Calculated properties

## (101) face of alpha-cristobalite SiO2 carrying 4.9 hydroxyls per square nanometre as single silanols, O atom (in C6H19HfInN3O2; bonded to Hf and In; accepting an H bond from O) of the adsorbed product of the step In-O-H* + Hf(NMe2)4 → In-O-Hf(NMe2)3* + HNMe2 (earlier: InMe3 binds at O-H and loses Me as CH4, then H2O replaces the grafted group's Me with OH, releasing CH4 (twice)), coverage 0.61 × 10¹⁴ cm⁻²
PBEsol ΔSCF on r²SCAN+rVV10 geometries results
remark: its lab check passed, but had no case like this; the product may have lower forms
O 1s core ionization energy (relative to the vacuum level of the surface with no adsorbate, calibrated using one experimental peak): 536.16 eV
XPS chemical shift of O 1s from the substrate component: -1.78 eV